First-principles data

Q: What does r²SCAN give for Au1 Se2 Sn1 (#166)?
A: The imaginary dielectric function ε2 (interband only) at 0.5 eV is 3.8, the imaginary dielectric function ε2 (interband only) at 0.75 eV is 3.2, the imaginary dielectric function ε2 (interband only) at 1 eV is 12, the imaginary dielectric function ε2 (interband only) at 1.25 eV is 22, the imaginary dielectric function ε2 (interband only) at 1.5 eV is 20 and the imaginary dielectric function ε2 (interband only) at 2 eV is 13.

Task: estimate the r²SCAN+rVV10 result for Ag5GaTe6 (C2/m).
Answer: plasma energy ħω_p 3.65 eV, vF,rms 5.30 ×10⁵ m/s, bulk resistivity × electron mean free path 21.1 ×10⁻¹⁶ Ω m², lowest Drude plasma frequency 3.40 eV, max. plasma freq. 3.86 eV and ρλ along the most favorable axis 19.3 ×10⁻¹⁶ Ω m²